Simulation summary

When the (001) surface of GdMnO3 (Pnma) (10.6 Å film) is calculated with HSE12 (remark: not the ground state), the largest on-site spin moment is 6.949 μ_B.

We ran DFT (r2SCAN) on tetragonal NaO4PrTi (P4/nmm, #129) and found that its largest on-site spin moment is 1.905 μ_B.

We ran DFT (r2SCAN) on substitutional Fe on the Cu site in triclinic CuO4W (P-1, #2) (1 in 4) (remark: not the ground state) and found that its largest on-site spin moment is 3.969 μ_B.

We ran OFR2 on a neutral vacancy on the In sublattice (site 2 of 4) in monoclinic AsGa3In4P6 (Cm, #8) (42-atom cell) and found that its largest on-site spin moment is 0.167 μ_B.

We ran DFT (PBEsol) on a (100) slab of Rh5Ta4 (about 8 Å thick ({110} on the underlying cubic axes), with Co for the outermost Rh) (remark: doubtful) and found that its largest on-site spin moment is 0.000 μ_B.

We ran hybrid DFT (HSE06) on RuCrO4 (Cmmm) (remark: doubtful) and found that its largest on-site spin moment is 2.485 μ_B.

We ran r²SCAN+D3(BJ)-ATM on triclinic IrLi3O4 (P-1, #2) and found that its largest on-site spin moment is 0.904 μ_B.

We ran HLE17 on cubic Ba2MnO6U (Fm-3m, #225) (remark: doubtful) and found that its largest on-site spin moment is 4.153 μ_B.

When substitutional Fe on the B site in tetragonal BMg3N3 (P4/mmm, #123) (1 in 8) is calculated with DFT (PBEsol) (remark: doubtful: differences from other cells or methods may come from unequal k-meshes, smearings or other settings), the largest on-site spin moment is 2.028 μ_B.

When CsRbMn2Br6 (P-6m2) is calculated with DFT-LDA (remark: not the ground state), the largest on-site spin moment is 4.250 μ_B.

We ran MS1 on rhombohedral Ca3Gd4O9 (R3, #146) (remark: doubtful) and found that its largest on-site spin moment is 6.832 μ_B.

When monoclinic LiO6Si2Ti (C2/c, #15) is calculated with DFT (r2SCAN), the largest on-site spin moment is 0.724 μ_B.

We ran hybrid DFT (HSE06) on a (100)-oriented orthorhombic MoO4Zr surface (Cmmm, #65) (6.7 Å film) and found that its largest on-site spin moment is 1.148 μ_B.

We ran HISS on tetragonal NbO4V (I41/a, #88) and found that its largest on-site spin moment is 1.647 μ_B.

When monoclinic B3Ca4O10Sm (Cm, #8) is calculated with PBEsol+SOC, the largest on-site spin moment is 4.926 μ_B and the largest orbital moment magnitude on any atom is 1.837 μ_B.

We ran HSE12s on hexagonal Cl3Pu (P63/m, #176) and found that its largest on-site spin moment is 4.975 μ_B.

We ran DFT (PBEsol) on the (001) surface of CoTeO3 (Pnma) (5.3 Å film) (remark: not the ground state) and found that its largest on-site spin moment is 1.129 μ_B.

We ran optB88-vdW on H4MnO2Br2 (C2/m) (remark: not the ground state) and found that its largest on-site spin moment is 4.493 μ_B.

When scheelite-type GeO4U is calculated with PBEsol+U, the largest on-site spin moment is 2.040 μ_B.

When triclinic Cr2MnSe4 (P-1, #2) is calculated with DFT-LDA, the largest on-site spin moment is 4.185 μ_B.

When BaRuO4F (C2/m) is calculated with hybrid DFT (HSE06), the largest on-site spin moment is 0.477 μ_B.

When a (11-20)-oriented trigonal Br6MnRbV surface (P312, #149) (6.7 Å film) is calculated with hybrid DFT (HSE06), the largest on-site spin moment is 4.529 μ_B.

We ran DFT (r2SCAN) on substitutional Re on the Al site (next to 1 N) in rhombohedral Al6C3N2 (R-3m, #166) (1 in 24) (remark: doubtful: the result may have an error that comes from the set-up or the analysis) and found that its largest on-site spin moment is 0.036 μ_B.

When a (111) slab of Br6K2V (about 12 Å thick (on the ordered crystal's own axes), with Ag for the outermost K) is calculated with hybrid DFT (HSE06), the largest on-site spin moment is 1.061 μ_B.